Simulation summary

| formula | space group | case | method | result |
|---|---|---|---|---|
| tetragonal Cu₃AsS₄ | - | - | r²SCAN | net magnetization 0.00 Bohr magnetons per atom |
| FeAlTiO₅ | Cmc2₁, No. 36 | - | r²SCAN | B0 200 GPa |
| SrLaFeO₄ | I4mm, No. 107 | - | r²SCAN+U | formation energy per atom -2.92 eV/atom |
| ReTc₃ | P6₃/mmc, No. 194 | - | r²SCAN | formation energy per atom 0.00 eV/atom |
| Fe₃CoGa | Cm, No. 8 | (510) surface plane | r²SCAN | E_surf 2.13 J m-2 |
| Nb₃AlC₂ | P6₃/mmc, No. 194 | - | PBEsol | net magnetization 0.00 Bohr magnetons per atom |
| GaSe2 | P21/c | (001) surface | r²SCAN+rVV10 | E_surf 0.12 J m-2 |
| TaRu₃ | Pm3̄m, No. 221 | - | r²SCAN | formation energy per atom -0.20 eV/atom |